{"formula": "Nb adatom on bare TiN(111), Ti-terminated", "xc": "rev-vdW-DF2", "remark": "the program warned about an electronic state", "distance to the nearest Ti atom (at its lowest site) [Å]": 2.62, "height above the clean surface's outermost atom (at its lowest site) [Å]": 2.01, "Bader charge (at its lowest site) [e]": -0.52, "magnitude of its Hirshfeld spin moment (at its lowest site) [μB]": 1.75}
{"formula": "lone Ru atom adsorbed on Ti(0001) with both in-plane lattice constants expanded by 3%", "xc": "GGA-PBEsol", "distance to the nearest Ti atom (at the easiest hop's saddle) [Å]": 2.25, "height above the clean surface's outermost atom (at the easiest hop's saddle) [Å]": 1.54, "magnitude of its Hirshfeld spin moment (at the easiest hop's saddle) [μB]": 0.01}